DFT results

- bare Pt(111), ordered monolayer of the thiol C18H38S (R-SH → RS* + ½ H2, R = octadecyl), 4.28 molecules per nm², 2 per cell: rev-vdW-DF2 (remark: this kind of calculation missed its lab check; such changes were mostly too negative) ΔWF upon coating -2.26 eV
- Co (P6_3/mmc, hexagonal), cleavage along a (0001) plane doped with Re at Co sites, 4.78 Re per nm² or 1 per 4 primitive cells of the plane, neutral cell, cut between atomic planes 1.98 Å apart, with Re in the crystal before cleaving: DFT-PBEsol net Bader charge of rhenium 0.14 e, minimum Re-Co distance 2.457 Å, local magnetic moment on Re 0.33 μ_B, elongation along the sheet normal 0.07 Å
- cyclo[CH2CH2CH2CH2CHCH] on Si-terminated tetragonal WSi2(112): rev-vdW-DF2 ΔZPE of adsorption 0.04 eV, net adsorbate charge (Bader partitioning of the electron density) -1.14 e, ΔΦ (after minus before adsorption) at one adsorbate per 1.24 nm² -0.41 eV, harmonic ν_max of the adsorbate 2966 cm⁻¹
- Ni2Si (Pnma), free-standing 0.35 nm thick (001) film, 6 atomic layers, both faces Ni-terminated and cut 0.64 Å above the next Si layer: DFT-r2SCAN (remark: not checked against measurements) excess energy with respect to bulk at 0 K 0.839 eV atom⁻¹, effective surface energy γ_eff at 0 K (excess energy per nominal area) 2.21 J m⁻²